Relaxed structures from a DFT study of interstitial H near the interface of orthorhombic HfO2(100) on amorphous Al2O3

They can include metastable forms and reference structures, such as a clean host or a free molecule. Learned potentials proposed many of the starting structures, and made any amorphous part.

A periodic cell (Al54HHf50O181, charge +1), relaxed in r2SCAN:
286
Lattice="11.2608 0 0 0.0512 11.2991 0 0 0 24.4026" pbc="T T T"
O 7.093 3.948 0.021
O 6.181 1.589 0.086
O 3.614 8.162 0.115
O 7.452 8.718 0.145
O 4.501 10.744 0.099
O 1.388 3.415 0.162
O 4.674 4.474 0.236
O 8.582 6.117 0.158
O 10.049 10.072 0.364
O 8.985 2.191 0.523
O 11.087 6.472 0.538
O 1.827 10.964 0.546
Hf 6.418 11.05 0.918
Hf 4.131 6.373 1.046
Hf 1.907 1.673 1.121
Hf 8.83 4.249 1.128
Hf 11.055 8.353 1.207
Hf 1.065 5.073 1.406
Hf 9.861 0.635 1.541
Hf 5.528 3.031 1.453
Hf 7.515 7.202 1.497
Hf 3.256 9.706 1.459
O 3.771 1.797 1.83
O 8.163 10.904 1.973
O 10.597 4.035 2.086
O 1.543 8.555 2.066
O 5.899 6.155 2.231
O 9.422 7.911 2.401
O 0.446 1.149 2.495
O 7.301 3.41 2.548
O 2.803 5.635 2.52
O 5.102 10.181 2.469
O 6.063 1.208 2.678
O 3.864 7.969 2.728
O 1.638 3.388 2.768
O 8.34 5.651 2.782
O 10.588 10.21 2.813
O 0.4 6.348 3.134
O 7.092 8.507 3.131
O 9.388 1.742 3.24
O 4.88 3.919 3.236
O 2.673 10.866 3.16
Hf 8.79 9.648 3.647
Hf 4.351 0.652 3.695
Hf 2.112 7.398 3.741
Hf 11.119 2.886 3.765
Hf 6.578 5.111 3.844
Hf 7.537 1.838 4.06
Hf 3.063 4.077 4.108
Hf 9.852 6.329 4.061
Hf 5.324 8.623 4.077
Hf 0.828 10.85 4.089
O 3.169 2.004 4.629
O 7.677 11.054 4.613
O 9.963 4.306 4.671
O 5.417 6.582 4.703
O 0.917 8.796 4.662
O 0.168 1.284 5.13
O 2.396 5.831 5.127
O 9.165 8.089 5.068
O 4.686 10.374 5.125
O 6.912 3.534 5.18
O 5.784 1.301 5.343
O 1.305 3.538 5.388
O 8.053 5.813 5.363
O 3.5 8.107 5.392
O 10.269 10.367 5.351
O 8.789 2.014 5.841
O 11.05 6.55 5.836
O 6.565 8.82 5.834
O 4.308 4.277 5.86
O 2.075 11.027 5.857
Hf 10.81 8.635 6.316
Hf 1.953 1.784 6.387
Hf 8.705 4.074 6.398
Hf 4.218 6.327 6.396
H 1.871 7.877 6.439
Hf 6.527 10.876 6.367
Hf 9.959 0.633 6.711
Hf 5.482 2.853 6.735
Hf 0.942 5.111 6.725
Hf 7.7 7.378 6.714
Hf 3.368 9.735 6.722
O 1.524 8.404 7.178
O 3.775 1.656 7.29
O 10.529 3.938 7.302
O 6.043 6.213 7.265
O 8.32 10.749 7.294
O 0.486 1.106 7.742
O 2.729 5.655 7.7
O 9.48 7.913 7.74
O 7.252 3.393 7.762
O 5.099 10.175 7.795
O 10.678 10.115 7.947
O 6.146 1.138 8.006
O 1.62 3.365 8.033
O 8.42 5.631 7.972
O 3.869 7.944 7.981
O 9.39 1.722 8.491
O 4.897 3.931 8.492
O 0.399 6.225 8.476
O 7.162 8.457 8.472
O 2.702 10.695 8.484
Hf 4.402 0.562 9.041
Hf 11.08 2.842 9.043
Hf 6.612 5.111 9.012
Hf 2.154 7.294 9.057
Hf 8.846 9.662 9.051
Hf 9.854 6.34 9.343
Hf 0.838 10.784 9.291
Hf 7.587 1.825 9.417
Hf 3.103 3.956 9.365
Hf 5.379 8.523 9.401
O 5.34 6.478 9.816
O 0.942 8.741 9.838
O 3.17 1.917 9.911
O 7.689 11.087 9.946
O 10.02 4.316 9.991
O 2.449 5.683 10.242
O 0.18 1.192 10.309
O 6.966 3.557 10.362
O 9.273 8.073 10.388
O 8.025 5.843 10.527
O 4.722 10.283 10.484
O 10.282 10.371 10.566
O 5.713 1.315 10.679
O 1.307 3.447 10.715
O 3.51 8.001 10.652
O 6.73 8.832 11.015
O 8.835 2.002 11.164
O 4.338 4.199 11.213
O 11.086 6.569 11.181
O 2.085 10.86 11.163
Hf 1.875 1.537 11.518
Hf 8.593 4.135 11.647
Hf 4.106 6.232 11.626
Hf 11.032 8.696 11.61
Hf 6.498 10.801 11.685
Hf 0.799 5.007 11.915
Hf 7.862 7.378 11.948
Hf 3.387 9.498 12.095
Hf 9.976 0.602 12.151
Hf 5.343 2.723 12.198
O 5.901 6.761 12.336
O 3.418 1.936 12.729
O 10.399 4.058 12.653
O 2.377 5.877 12.717
O 1.503 8.481 12.744
O 8.404 10.615 12.654
O 0.413 1.599 12.928
O 7.101 3.384 12.962
O 8.323 5.678 13.085
O 9.662 8.05 13.084
O 11.07 10.294 13.06
O 6.119 0.921 13.176
O 5.198 9.78 13.153
O 3.817 7.675 13.398
O 7.372 8.213 13.816
O 9.4 1.909 13.905
Al 10.937 2.926 13.949
O 1.372 3.843 13.873
Al 5.619 7.741 13.881
O 2.853 10.406 13.864
Al 2.115 7.122 14.02
O 4.423 3.762 14.099
Al 8.654 9.473 14.051
Al 2.896 2.867 14.154
Al 1.185 9.88 14.166
Al 7.908 2.706 14.357
O 0.327 6.318 14.413
Al 7.679 5.707 14.732
Al 10.162 7.321 14.701
Al 6.377 0.343 14.812
O 5.925 6.045 14.784
Al 4.198 9.924 14.979
Al 4.475 5.126 15.18
O 7.761 10.525 15.227
O 2.763 5.783 15.329
O 1.579 8.388 15.254
O 8.089 4.115 15.416
Al 0.982 4.924 15.384
O 10.013 9.02 15.355
O 6.946 1.829 15.486
O 2.333 2.11 15.537
O 5.242 8.492 15.461
O 10.786 3.822 15.58
O 0.761 10.952 15.596
O 8.911 6.578 15.711
O 4.99 0 15.773
Al 1.643 0.906 16.493
O 3.211 9.929 16.491
Al 10.967 9.938 16.558
Al 9.361 3.956 16.664
O 4.433 4.844 16.931
Al 2.205 8.617 16.917
Al 8.166 10.269 16.929
Al 6.084 8.111 16.973
Al 7.288 1.99 17.179
O 1.164 5.225 17.2
O 9.036 2.307 17.286
O 7.823 8.596 17.289
Al 2.922 5.648 17.45
O 6.627 6.429 17.402
O 9.765 10.853 17.422
Al 4.324 10.976 17.463
Al 8.533 6.866 17.634
O 7.24 0.294 17.723
O 0.452 1.387 17.733
O 3.104 7.371 17.732
O 2.788 0.668 17.839
O 0.725 9.162 17.783
Al 5.916 4.843 17.899
O 5.323 9.398 17.883
O 6.413 3.196 17.957
O 8.968 5.067 17.977
Al 10.055 1.175 18.235
O 10.291 7.158 18.226
Al 0.219 5.858 18.571
O 5.025 0.255 19.019
Al 1.635 1.12 19.148
O 3.104 5.358 19.274
Al 0.043 8.339 19.277
Al 6.88 0.114 19.444
O 1.219 7.01 19.461
Al 4.983 9.251 19.577
O 1.665 2.874 19.712
O 5.814 4.958 19.659
O 7.949 6.808 19.706
Al 3.057 7.251 19.727
O 10.158 2.145 19.769
O 10.813 4.767 19.78
O 4.972 7.504 19.843
O 3.202 9.21 19.811
Al 9.002 5.148 19.947
O 0.524 11.169 19.944
O 8.762 0.206 19.954
O 9.782 8.894 20.121
Al 3.046 3.897 20.213
O 4.429 2.836 20.275
O 8.077 3.714 20.306
Al 6.272 6.472 20.324
O 6.436 9.977 20.337
Al 4.419 1.092 20.432
O 6.78 1.625 20.359
Al 0.087 3.23 20.402
Al 6.238 3.381 20.408
O 2.733 0.591 20.513
Al 8.567 1.998 20.621
Al 10.218 10.575 20.64
Al 2.045 10.238 20.729
O 0.815 8.939 20.961
Al 8.862 7.694 21.124
O 9.27 5.996 21.568
O 3.025 7.175 21.785
O 2.527 4.298 21.916
O 4.993 0.319 21.951
O 0.22 2.773 22.108
O 6.38 6.262 22.063
O 7.718 8.704 22.051
Al 6.316 10.277 22.082
O 6.159 3.525 22.239
O 8.694 2.075 22.397
O 0.467 6.339 22.434
Al 0.285 8.096 22.393
O 2.763 10.097 22.412
O 10.258 10.574 22.391
O 5.271 8.893 22.539
Al 2.132 5.899 22.625
Al 3.572 8.547 22.788
Al 1.798 2.991 22.896
O 9.838 7.989 22.905
Al 3.646 0.162 23.101
Al 6.55 7.777 23.104
Al 7.205 2.491 23.319
Al 10.019 6.008 23.282
O 2.741 1.622 23.409
Al 10.149 2.482 23.407
Al 6.017 4.976 23.372
Al 8.823 9.581 23.386
O 7.416 10.871 23.37
O 10.008 4.235 23.776
O 0.83 8.924 23.818
Al 0.279 10.669 23.784
O 11.139 1.122 24.214
O 5.891 6.674 24.322
O 2.422 5.836 24.356

A periodic cell (Al54HHf50O181, charge -1), relaxed in r2SCAN:
286
Lattice="11.2608 0 0 0.0512 11.2991 0 0 0 24.4026" pbc="T T T"
O 7.096 3.961 0.027
O 6.176 1.597 0.081
O 3.61 8.162 0.115
O 7.489 8.684 0.119
O 4.503 10.739 0.091
O 1.388 3.417 0.151
O 4.673 4.478 0.225
O 8.592 6.109 0.163
O 10.062 10.053 0.378
O 8.956 2.185 0.5
O 11.093 6.473 0.527
O 1.833 10.969 0.524
Hf 6.408 11.077 0.95
Hf 1.907 1.68 1.127
Hf 8.829 4.25 1.148
Hf 4.134 6.38 1.055
Hf 11.067 8.338 1.234
Hf 1.074 5.077 1.416
Hf 5.53 3.042 1.454
Hf 7.521 7.202 1.509
Hf 3.26 9.712 1.468
Hf 9.851 0.632 1.556
O 3.774 1.815 1.804
O 8.157 10.902 1.961
O 10.61 4.037 2.061
O 1.545 8.579 2.092
O 5.901 6.156 2.223
O 9.427 7.912 2.405
O 0.447 1.149 2.483
O 7.309 3.412 2.539
O 2.809 5.637 2.509
O 5.103 10.187 2.457
O 6.06 1.213 2.673
O 1.642 3.39 2.75
O 3.868 7.973 2.717
O 8.334 5.658 2.781
O 10.564 10.23 2.854
O 0.407 6.375 3.128
O 7.091 8.515 3.119
O 2.671 10.891 3.132
O 9.387 1.763 3.217
O 4.895 3.929 3.215
Hf 4.349 0.655 3.714
Hf 8.788 9.627 3.695
Hf 11.128 2.9 3.772
Hf 2.136 7.411 3.782
Hf 6.573 5.127 3.865
Hf 7.546 1.851 4.07
Hf 3.084 4.068 4.099
Hf 9.849 6.351 4.079
Hf 5.318 8.632 4.097
Hf 0.833 10.868 4.11
O 3.175 2.026 4.605
O 9.942 4.305 4.629
O 7.713 11.072 4.62
O 5.411 6.593 4.698
O 0.977 8.806 4.706
O 0.154 1.301 5.096
O 2.453 5.805 5.095
O 9.17 8.103 5.081
O 4.692 10.387 5.1
O 6.927 3.543 5.162
O 5.787 1.316 5.328
O 1.311 3.575 5.375
O 8.055 5.824 5.362
O 3.524 8.142 5.365
O 10.358 10.325 5.43
O 8.793 2.026 5.826
O 4.35 4.288 5.825
O 11 6.531 5.821
O 6.579 8.826 5.815
O 2.133 11.11 5.794
Hf 1.945 1.826 6.393
Hf 8.741 4.082 6.396
Hf 4.169 6.365 6.397
Hf 10.977 8.602 6.401
Hf 6.486 10.88 6.365
Hf 9.927 0.607 6.721
Hf 5.492 2.882 6.73
Hf 1.032 5.198 6.742
Hf 7.731 7.396 6.713
Hf 3.263 9.738 6.749
H 1.742 7.022 6.924
O 6.028 6.227 7.243
O 3.792 1.717 7.266
O 10.547 3.967 7.28
O 8.253 10.752 7.292
O 1.412 9.053 7.502
O 0.467 1.084 7.664
O 7.277 3.41 7.747
O 2.915 5.437 7.807
O 9.521 7.909 7.763
O 5.072 10.168 7.789
O 3.841 7.936 7.937
O 6.168 1.146 7.984
O 1.614 3.337 8.027
O 8.408 5.653 7.968
O 10.502 10.202 8.042
O 9.377 1.747 8.47
O 4.953 3.872 8.532
O 0.373 6.153 8.518
O 7.148 8.444 8.464
O 2.775 10.871 8.518
Hf 2.067 7.293 8.855
Hf 4.425 0.621 9.024
Hf 11.083 2.83 9.004
Hf 6.592 5.13 8.988
Hf 8.795 9.668 9.074
Hf 0.88 10.625 9.191
Hf 7.59 1.859 9.399
Hf 3.108 4.004 9.36
Hf 9.817 6.346 9.356
Hf 5.345 8.545 9.387
O 5.33 6.497 9.799
O 3.22 1.958 9.929
O 0.929 8.662 9.936
O 9.996 4.303 9.973
O 7.694 11.127 9.962
O 0.223 1.137 10.205
O 2.405 5.746 10.243
O 6.982 3.579 10.355
O 9.246 8.082 10.411
O 8.013 5.855 10.524
O 4.732 10.33 10.494
O 3.541 8.055 10.632
O 10.281 10.353 10.617
O 5.741 1.349 10.679
O 1.293 3.449 10.676
O 6.724 8.856 10.996
O 8.856 2.012 11.159
O 4.334 4.251 11.218
O 11.009 6.551 11.22
O 2.075 10.822 11.164
Hf 1.864 1.514 11.431
Hf 8.603 4.14 11.629
Hf 4.064 6.284 11.594
Hf 11.015 8.69 11.635
Hf 6.493 10.827 11.673
Hf 0.809 5.021 11.865
Hf 7.838 7.386 11.942
Hf 9.986 0.579 12.103
Hf 3.385 9.516 12.077
Hf 5.322 2.748 12.168
O 5.879 6.787 12.324
O 10.41 4.075 12.635
O 3.397 1.943 12.686
O 2.359 5.886 12.729
O 8.389 10.623 12.66
O 1.489 8.49 12.778
O 0.405 1.609 12.865
O 7.09 3.386 12.946
O 8.312 5.683 13.078
O 9.641 8.052 13.117
O 11.043 10.294 13.109
O 6.098 0.932 13.173
O 5.201 9.783 13.177
O 3.801 7.686 13.404
O 7.36 8.214 13.825
O 9.403 1.922 13.904
Al 10.934 2.928 13.909
O 1.367 3.836 13.879
Al 5.604 7.755 13.87
O 2.853 10.413 13.873
Al 2.1 7.134 14.023
Al 8.655 9.473 14.042
Al 2.882 2.847 14.119
O 4.407 3.747 14.099
Al 1.188 9.879 14.163
Al 7.9 2.702 14.332
O 0.318 6.333 14.45
Al 7.66 5.707 14.714
Al 10.143 7.319 14.717
Al 6.377 0.332 14.792
O 5.91 6.043 14.777
Al 4.202 9.922 14.967
Al 4.464 5.116 15.165
O 7.764 10.52 15.23
O 2.758 5.784 15.342
O 1.577 8.392 15.275
O 8.065 4.113 15.401
Al 0.974 4.919 15.372
O 9.994 9.009 15.396
O 6.957 1.812 15.473
O 2.358 2.079 15.515
O 5.235 8.485 15.468
O 10.775 3.828 15.566
O 0.766 10.942 15.61
O 8.891 6.564 15.719
O 5.056 11.288 15.778
Al 1.664 0.892 16.48
O 3.222 9.926 16.495
Al 9.347 3.97 16.634
Al 10.977 9.923 16.566
O 4.434 4.84 16.924
Al 2.214 8.617 16.923
Al 8.184 10.263 16.923
Al 6.087 8.11 16.969
Al 7.293 1.979 17.162
O 1.162 5.206 17.2
O 9.041 2.315 17.26
O 7.824 8.594 17.301
Al 2.92 5.642 17.43
O 6.621 6.428 17.408
O 9.781 10.858 17.433
Al 4.338 10.971 17.46
Al 8.529 6.858 17.633
O 7.267 0.289 17.731
O 0.478 1.397 17.721
O 3.099 7.362 17.739
O 2.798 0.66 17.837
O 0.734 9.156 17.799
O 6.418 3.192 17.925
Al 5.916 4.834 17.891
O 5.326 9.389 17.892
O 8.962 5.059 17.972
Al 10.079 1.2 18.182
O 10.294 7.145 18.225
Al 0.218 5.841 18.566
O 5.038 0.271 19.002
Al 1.646 1.106 19.144
O 3.106 5.343 19.264
Al 0.048 8.324 19.284
Al 6.881 0.103 19.448
O 1.216 6.987 19.466
Al 4.98 9.227 19.582
O 10.148 2.112 19.746
O 1.663 2.858 19.713
O 5.827 4.944 19.655
O 7.955 6.8 19.703
Al 3.055 7.232 19.726
O 10.809 4.74 19.768
O 4.972 7.483 19.843
O 3.201 9.194 19.807
Al 9.002 5.136 19.944
O 0.53 11.163 19.949
O 8.728 0.174 20.018
O 9.789 8.886 20.118
Al 3.04 3.888 20.212
O 4.428 2.835 20.287
O 8.084 3.697 20.3
Al 6.28 6.461 20.322
O 6.412 9.974 20.34
Al 4.434 1.087 20.43
O 6.768 1.625 20.351
Al 0.076 3.202 20.391
Al 6.242 3.377 20.432
O 2.748 0.575 20.499
Al 8.558 1.973 20.621
Al 10.216 10.568 20.648
Al 2.049 10.227 20.729
O 0.823 8.925 20.961
Al 8.873 7.687 21.131
O 9.276 5.982 21.561
O 3.031 7.166 21.782
O 2.517 4.295 21.909
O 4.992 0.312 21.951
O 7.719 8.703 22.034
O 0.213 2.758 22.097
O 6.393 6.253 22.058
Al 6.318 10.272 22.092
O 6.18 3.519 22.251
O 8.701 2.068 22.389
O 0.469 6.334 22.428
Al 0.287 8.093 22.401
O 2.771 10.085 22.404
O 10.274 10.56 22.399
O 5.277 8.88 22.539
Al 2.132 5.894 22.628
Al 3.579 8.538 22.793
Al 1.79 2.987 22.891
O 9.836 7.981 22.884
Al 3.643 0.157 23.104
Al 6.565 7.77 23.103
Al 10.02 5.997 23.289
O 2.736 1.619 23.385
Al 7.24 2.494 23.354
Al 10.145 2.476 23.411
Al 6.019 4.976 23.381
Al 8.823 9.572 23.4
O 7.419 10.86 23.379
O 10.003 4.226 23.768
O 0.833 8.912 23.826
Al 0.282 10.662 23.802
O 11.126 1.119 24.217
O 5.89 6.673 24.313
O 2.425 5.837 24.352

A periodic cell (Al54HHf50O181, charge +1), relaxed in r2SCAN:
286
Lattice="11.2608 0 0 0.0512 11.2991 0 0 0 24.4026" pbc="T T T"
O 7.09 3.947 0.012
O 6.185 1.579 0.083
O 3.606 8.161 0.098
O 7.435 8.729 0.146
O 4.497 10.742 0.09
O 1.383 3.414 0.157
O 4.671 4.471 0.233
O 8.579 6.123 0.158
O 10.043 10.071 0.363
O 8.978 2.194 0.516
O 11.085 6.469 0.531
O 1.82 10.964 0.536
Hf 6.419 11.034 0.914
Hf 4.121 6.378 1.036
Hf 1.899 1.669 1.116
Hf 8.823 4.25 1.121
Hf 11.05 8.348 1.193
Hf 5.513 3.015 1.438
Hf 1.063 5.069 1.401
Hf 3.254 9.704 1.447
Hf 9.846 0.635 1.542
Hf 7.516 7.213 1.495
O 3.763 1.795 1.818
O 1.538 8.549 2.046
O 8.154 10.903 1.977
O 10.589 4.041 2.081
O 5.893 6.18 2.226
O 9.428 7.91 2.406
O 0.434 1.154 2.489
O 7.289 3.41 2.538
O 2.797 5.63 2.51
O 5.101 10.168 2.456
O 6.052 1.202 2.682
O 3.863 7.962 2.699
O 1.628 3.384 2.762
O 8.337 5.654 2.783
O 10.568 10.227 2.825
O 0.393 6.347 3.133
O 7.103 8.506 3.135
O 2.665 10.864 3.144
O 9.372 1.754 3.235
O 4.874 3.921 3.214
Hf 4.344 0.629 3.7
Hf 2.108 7.415 3.731
Hf 8.794 9.642 3.673
Hf 11.106 2.891 3.759
Hf 6.569 5.1 3.801
Hf 7.523 1.834 4.064
Hf 3.064 4.06 4.094
Hf 9.856 6.343 4.054
Hf 5.32 8.61 4.07
Hf 0.816 10.864 4.084
O 3.164 2 4.619
O 0.931 8.81 4.627
O 7.698 11.062 4.629
O 9.943 4.317 4.669
O 5.394 6.545 4.711
O 0.148 1.294 5.12
O 2.386 5.826 5.109
O 9.187 8.088 5.085
O 4.687 10.353 5.109
O 6.89 3.544 5.179
O 5.774 1.292 5.344
O 3.5 8.118 5.312
O 1.293 3.544 5.38
O 8 5.82 5.393
O 10.328 10.337 5.396
O 8.781 2.021 5.842
O 11.047 6.544 5.83
O 6.584 8.804 5.817
O 2.067 11.04 5.843
O 4.294 4.279 5.856
Hf 4.056 6.374 6.325
Hf 1.936 1.787 6.382
Hf 8.713 4.055 6.395
H 6.379 5.587 6.443
Hf 11.002 8.614 6.368
Hf 6.491 10.857 6.367
Hf 9.944 0.606 6.709
Hf 5.451 2.842 6.737
Hf 0.923 5.11 6.723
Hf 7.848 7.471 6.69
Hf 3.265 9.672 6.726
O 6.034 6.122 7.175
O 3.759 1.672 7.288
O 10.517 3.951 7.308
O 1.554 8.516 7.273
O 8.29 10.731 7.294
O 0.47 1.105 7.723
O 2.707 5.625 7.691
O 7.238 3.409 7.757
O 9.554 7.934 7.754
O 5.062 10.15 7.788
O 3.928 7.877 7.921
O 6.135 1.129 8.002
O 1.603 3.357 8.029
O 8.392 5.671 7.971
O 10.635 10.157 7.993
O 7.169 8.423 8.435
O 9.375 1.725 8.484
O 4.898 3.926 8.501
O 0.392 6.24 8.465
O 2.706 10.723 8.499
Hf 4.387 0.562 9.034
Hf 11.073 2.825 9.041
Hf 2.131 7.343 8.982
Hf 6.63 5.074 9.067
Hf 8.848 9.666 9.062
Hf 9.854 6.338 9.35
Hf 0.84 10.759 9.289
Hf 7.582 1.809 9.415
Hf 3.091 3.97 9.351
Hf 5.384 8.543 9.38
O 5.372 6.484 9.753
O 3.173 1.929 9.912
O 0.935 8.738 9.893
O 7.684 11.09 9.946
O 10.012 4.308 9.983
O 2.446 5.707 10.213
O 0.185 1.177 10.294
O 6.97 3.543 10.373
O 9.261 8.066 10.389
O 8.031 5.825 10.541
O 4.724 10.294 10.483
O 3.527 8.02 10.599
O 10.267 10.367 10.591
O 5.712 1.319 10.683
O 1.3 3.449 10.704
O 6.738 8.836 10.986
O 8.839 1.995 11.163
O 4.344 4.215 11.203
O 11.061 6.557 11.187
O 2.088 10.861 11.17
Hf 1.873 1.537 11.506
Hf 4.084 6.246 11.587
Hf 11.02 8.691 11.624
Hf 8.606 4.124 11.661
Hf 6.488 10.806 11.686
Hf 0.801 5.008 11.903
Hf 7.85 7.374 11.944
Hf 3.384 9.496 12.082
Hf 9.972 0.592 12.156
Hf 5.333 2.726 12.198
O 5.888 6.766 12.305
O 3.412 1.938 12.722
O 10.406 4.056 12.652
O 2.38 5.875 12.704
O 1.499 8.477 12.744
O 8.394 10.614 12.66
O 0.41 1.598 12.919
O 7.098 3.379 12.961
O 8.317 5.674 13.087
O 9.645 8.044 13.091
O 5.194 9.777 13.14
O 11.064 10.288 13.072
O 6.109 0.922 13.177
O 3.81 7.674 13.37
O 7.355 8.21 13.806
O 9.398 1.912 13.906
Al 10.94 2.921 13.947
O 1.371 3.843 13.87
Al 5.606 7.735 13.864
O 2.853 10.402 13.858
Al 2.111 7.12 14.011
O 4.42 3.749 14.101
Al 8.642 9.465 14.05
Al 2.889 2.86 14.152
Al 1.186 9.876 14.165
Al 7.903 2.703 14.358
O 0.323 6.318 14.408
Al 7.67 5.702 14.732
Al 10.154 7.316 14.702
Al 6.371 0.34 14.81
O 5.916 6.041 14.765
Al 4.19 9.922 14.976
Al 4.468 5.122 15.17
O 7.749 10.516 15.226
O 2.761 5.785 15.318
O 1.581 8.383 15.251
O 8.082 4.111 15.418
Al 0.978 4.924 15.378
O 5.226 8.482 15.449
O 10.004 9.013 15.358
O 6.944 1.823 15.485
O 2.319 2.1 15.53
O 10.783 3.821 15.578
O 0.756 10.945 15.594
O 8.901 6.575 15.709
O 5.035 11.296 15.769
Al 1.634 0.9 16.492
O 3.203 9.931 16.489
Al 10.959 9.934 16.555
Al 9.358 3.949 16.664
O 4.426 4.841 16.922
Al 2.201 8.616 16.913
Al 8.158 10.263 16.926
Al 6.073 8.106 16.963
Al 7.285 1.986 17.178
O 1.162 5.226 17.193
O 9.032 2.302 17.291
O 7.812 8.589 17.285
Al 2.919 5.648 17.444
O 6.619 6.422 17.39
O 9.756 10.846 17.418
Al 4.318 10.976 17.459
Al 8.526 6.862 17.628
O 7.231 0.289 17.718
O 0.442 1.378 17.733
O 3.103 7.371 17.726
O 2.784 0.672 17.837
O 0.72 9.161 17.779
Al 5.908 4.838 17.893
O 5.317 9.396 17.873
O 6.406 3.191 17.952
O 8.965 5.064 17.974
Al 10.045 1.164 18.245
O 10.285 7.157 18.22
Al 0.215 5.858 18.564
O 5.019 0.246 19.019
Al 1.628 1.123 19.144
O 3.101 5.358 19.267
Al 0.037 8.337 19.271
Al 6.877 0.113 19.438
O 1.216 7.01 19.452
Al 4.982 9.254 19.569
O 1.662 2.877 19.705
O 5.808 4.955 19.652
O 7.943 6.806 19.699
Al 3.054 7.252 19.719
O 10.158 2.152 19.769
O 10.81 4.771 19.777
O 4.97 7.506 19.835
O 3.2 9.211 19.805
O 8.77 0.212 19.933
Al 8.999 5.149 19.941
O 0.518 11.17 19.94
O 9.775 8.893 20.118
Al 3.045 3.897 20.206
O 4.425 2.833 20.269
O 8.072 3.717 20.302
Al 6.265 6.47 20.317
O 6.44 9.975 20.331
Al 4.41 1.09 20.426
O 6.782 1.624 20.352
Al 0.086 3.236 20.399
Al 6.234 3.378 20.405
O 2.725 0.593 20.508
Al 8.566 2.003 20.615
Al 10.215 10.572 20.636
Al 2.04 10.239 20.721
O 0.808 8.94 20.953
Al 8.854 7.692 21.116
O 9.264 5.997 21.563
O 3.02 7.174 21.772
O 4.988 0.318 21.943
O 2.524 4.298 21.909
O 0.219 2.777 22.106
O 6.372 6.258 22.055
O 7.713 8.698 22.05
Al 6.311 10.277 22.075
O 6.155 3.518 22.235
O 8.694 2.074 22.391
O 0.462 6.34 22.426
Al 0.278 8.098 22.386
O 2.758 10.097 22.403
O 10.249 10.572 22.387
O 5.266 8.892 22.528
Al 2.126 5.9 22.614
Al 3.567 8.547 22.773
Al 1.797 2.993 22.891
O 9.834 7.989 22.907
Al 3.641 0.162 23.095
Al 6.54 7.774 23.097
Al 7.206 2.487 23.317
Al 10.014 6.01 23.277
O 2.738 1.622 23.402
Al 10.146 2.484 23.402
Al 6.012 4.972 23.367
Al 8.819 9.583 23.379
O 7.416 10.871 23.359
O 10.001 4.237 23.77
O 0.824 8.926 23.809
Al 0.271 10.671 23.781
O 11.13 1.122 24.21
O 2.416 5.834 24.345
O 5.886 6.67 24.315
